First-principles data

1. low-density a-InGaZnO4 model with ρ = 5.24 g·cm⁻³, O atom (bonded to 1 Ga and 2 Zn; to 1 In, 1 Ga and 1 Zn without the defect; 3.29 Å from the defect) at an O vacancy holding one H (charge -1; as H on metal; the missing O was bonded to 1 In, 1 Ga and 1 Zn; nearest metals In at 1.5 Å, Ga at 1.7 Å, Zn at 1.9 Å, Zn at 3.4 Å and Zn at 3.4 Å): DFT-r2SCAN (remark: such values missed their lab check; a learned potential made the glass; metals trap two of the electrons, and in HSE06 such forms are almost never as stable as charge +1) nuclear quadrupole coupling constant C_Q of ¹⁷O -4.27 MHz, quadrupole asymmetry parameter η 0.57